formula  space group  system  method  calculated band gap [eV]  experiment
Ti4AlN3  P63/mmc  +1.2% uniaxial strain along [11-20]  DFT (PBE)  0.0  unstrained Ti4AlN3 (P63/mmc): band gap = 0 eV (a metal, no gap)
defect chalcopyrite mercury gallium selenide  -  -  PBE0@PBE  2.4  band gap = 1.95 eV (defect chalcopyrite, 298 K)
B3 magnesium selenide  -  on the lattice of AgSe  PBE+D4  2.6  unstrained MgSe (zinc blende, F-43m): band gap = 4.05 eV (300 K)
LuCuNI  #156  -  DFT (PBE)  1.2  -
ordered CdS<sub>0.5</sub>Se<sub>0.5</sub>  #115  -  GW (G₀W₀@PBE)  1.5  -
ordered AlP<sub>0.875</sub>As<sub>0.125</sub>  #8  +2% biaxial strain in the (010) plane, other dimensions held  HSE06@PBE  1.2  -
InAlO<sub>3</sub>  #8  -3% biaxial strain in the (001) plane, other dimensions held  DFT (PBEsol)  2.0  -
LaAlPb  I41md  on the lattice of LaAlGe  r²SCAN+D3(BJ)  0.0  -
CdHgBr4  P-4m2  -  r²SCANh  2.8  -
K<sub>2</sub>CaH<sub>2</sub>I<sub>2</sub>  #123  -  MS2  3.9  -
ordered ZnCl<sub>1.5</sub>Br<sub>0.5</sub>  #187  -  HSE06+D4  2.3  -
ordered PbHf<sub>0.5</sub>Ti<sub>0.5</sub>O<sub>3</sub>  #107  at 5 GPa  hybrid DFT (HSE06)  3.4  -
aluminium oxychloride  #59  -  HSE06@PBE  7.3  -
ordered Zr<sub>0.5</sub>Hf<sub>0.5</sub>O<sub>2</sub>  #26  -  PBE+rVV10L  4.4  -
3R-tungsten disulphide  -  -  HSE06@PBE  1.3  optical gap = 2.07 eV (3R)
PbBaZr<sub>2</sub>O<sub>6</sub>  #123  +1% uniaxial strain along [100]  hybrid DFT (HSE06)  4.6  -